Computed values

When a wurtzite Al0.67Sc0.33N(0001) thin-film capacitor with its top and bottom Pt(111) electrodes shorted together (8 cation planes thick, ordered alloy with zigzag chains of the rarer cation, fcc Pt strained to fit the film, abrupt single-domain model, polarized from bottom to top, with one added N atom in the layer of cation plane 5 from the bottom, one per 55 Å², neutral cell, planes counted from the interface that the polarization points away from) is calculated with r²SCAN+rVV10 (remark: not checked against measurements), the average cation Bader charge in cation layer 1 is 2.23 e, the average cation Bader charge in cation layer 2 is 2.23 e, the average cation Bader charge in cation layer 3 is 2.23 e, the average cation Bader charge in cation layer 4 is 2.23 e, the average cation Bader charge in cation layer 5 is 2.23 e and the average cation Bader charge in cation layer 6 is 2.23 e.
When a short-circuited TiN(111)/Al0.67Sc0.33N(0001)/TiN(111) capacitor with a wurtzite film and Ti-terminated electrodes (8 cation planes thick, ordered alloy with zigzag chains of the rarer cation, rock-salt TiN strained to fit the film, single domain, with Ga in place of all the outermost cations at its top interface, polarized toward the top interface, planes counted from the interface that the polarization points away from) is calculated with r²SCAN+rVV10 (remark: not checked against measurements; the electrode is strained by up to 5.6%; an interface reacted), the average cation Bader charge in cation layer 1 is 2.15 e, the average cation Bader charge in cation layer 2 is 2.24 e, the average cation Bader charge in cation layer 3 is 2.24 e, the average cation Bader charge in cation layer 4 is 2.24 e, the average cation Bader charge in cation layer 5 is 2.24 e and the average cation Bader charge in cation layer 6 is 2.24 e.
When a short-circuited TiN(111)/AlN(0001)/TiN(111) capacitor with a wurtzite film and Ti-terminated electrodes (8 cation planes thick, rock-salt TiN strained to fit the film, abrupt single-domain model, with 1 N added for each outermost cation at its top interface, polarized away from the top interface, planes counted from the interface that the polarization points away from) is calculated with r²SCAN+rVV10 (remark: not checked against measurements; an electrode reconstructed), the average cation Bader charge in cation layer 1 is 2.39 e, the average cation Bader charge in cation layer 2 is 2.40 e, the average cation Bader charge in cation layer 3 is 2.40 e, the average cation Bader charge in cation layer 4 is 2.40 e, the average cation Bader charge in cation layer 5 is 2.40 e and the average cation Bader charge in cation layer 6 is 2.40 e.